Calculations on AgLuTe₂ in R3̄m with TASK yield a harmonic mean of the directional hole effective masses of 0.272 m_0.
With DFT-PBEsol, we obtain for AgGaS₂ in P3m1 (-3% uniaxial strain along [11-20]) (remark: doubtful) a harmonic mean of the directional hole effective masses of 0.534 m_0.
Calculations on NiZnSi₆N₆ in Fm3̄m with DFT-PBEsol yield a harmonic mean of the directional hole effective masses of 0.696 m_0.
Calculations on Pb₄Hf₃O₁₀ in I4/mmm (on the lattice of Ba4Hf3O10) with LAK yield a harmonic mean of the directional hole effective masses of 0.820 m_0.
With DFT-r2SCAN, we obtain for CsHgTlCl₆ in P312 (+2% uniaxial strain along [11-20]) (remark: doubtful) a harmonic mean of the directional hole effective masses of 8.192 m_0.
Calculations on RaAg₂SiS₄ in I222 with DFT-r2SCAN yield a harmonic mean of the directional hole effective masses of 0.477 m_0.
Calculations on Pb₂ZnO₂Cl₂ in C2/m with TASK yield a harmonic mean of the directional hole effective masses of 1.103 m_0.
With DFT-r2SCAN, we obtain for CsLaS2 in R-3m (+1.6% biaxial strain in the (11-20) plane) a harmonic mean of the directional hole effective masses of 0.876 m_0, a strain energy of 3.927 meV per atom and a direction-averaged in-plane stress σ_ip (positive for tension) of 1.215 GPa.
With rVV10, we obtain for C₃₀H₁₈ in C2/c a harmonic mean of the directional hole effective masses of 1.630 m_0.
With DFT-r2SCAN, we obtain for Mg₂RuH₆ in Fm3̄m (remark: doubtful) a harmonic mean of the directional hole effective masses of 7.041 m_0.
Calculations on Zn4SeTe2S in Cm (+0.8% uniaxial strain along [001]) with DFT-r2SCAN yield a harmonic mean of the directional hole effective masses of 0.323 m_0, a strain energy of 0.318 meV per atom and a σ_uniaxial (tensile > 0) of 0.591 GPa.
Calculations on epsilon-In₂S₃ with DFT-PBEsol yield a harmonic mean of the directional hole effective masses of 0.672 m_0.
Calculations on CuInSi₂O₆ in R3 with DFT (LDA) (remark: doubtful) yield a harmonic mean of the directional hole effective masses of 4.194 m_0.
With r²SCAN+D3(BJ), we obtain for C₆HF₅O in Cc (-2% uniaxial strain along [100]) (remark: doubtful) a harmonic mean of the directional hole effective masses of 7.049 m_0.
With DFT-PBEsol, we obtain for CaV₂O₆ in C2/m (-1% uniaxial strain along [010]) (remark: doubtful) a harmonic mean of the directional hole effective masses of 7.424 m_0.
With DFT-r2SCAN, we obtain for KMg₄PAs₂ in P4/mmm (at 1 GPa) a harmonic mean of the directional hole effective masses of 0.625 m_0.
Calculations on C₄H₉NO₂Se in P1̄ (+1% uniaxial strain along [010]) with rVV10 (remark: doubtful) yield a harmonic mean of the directional hole effective masses of 2.413 m_0.
Calculations on wurtzite MgSe (-0.75% uniaxial strain along [11-20]) with DFT-PBEsol yield a harmonic mean of the directional hole effective masses of 0.562 m_0, a strain energy of 0.196 meV per atom and a σ_uniaxial (tensile > 0) of -0.309 GPa.
With rev-vdW-DF2, we obtain for W₄S₃Se₅ in Pm (+0.8% biaxial strain in the (001) plane) a harmonic mean of the directional hole effective masses of 0.774 m_0, a strain energy of 1.800 meV per atom and a direction-averaged in-plane stress σ_ip (positive for tension) of 1.925 GPa.
With DFT-PBEsol, we obtain for LaAuO2 in Pnnm (+1.5% biaxial strain in the (010) plane, other dimensions held) (remark: doubtful) a harmonic mean of the directional hole effective masses of 1.008 m_0.
With r²SCAN+D3(BJ), we obtain for ZrP₂O₆H₂ in P3̄m1 (+1.6% biaxial strain in the (0001) plane, other dimensions held) a harmonic mean of the directional hole effective masses of 1.946 m_0, a strain energy of 4.190 meV per atom and a direction-averaged in-plane stress σ_ip (positive for tension) of 3.827 GPa.
With DFT-r2SCAN, we obtain for Mg₂C in Fm3̄m (remark: doubtful) a harmonic mean of the directional hole effective masses of 0.382 m_0.
With r²SCAN-L, we obtain for CaPdO₃ in P6₃/mmc a harmonic mean of the directional hole effective masses of 2.165 m_0.
With MS0, we obtain for PbSnS₂ in Amm2 (-1% biaxial strain in the (001) plane) (remark: doubtful) a harmonic mean of the directional hole effective masses of 0.197 m_0.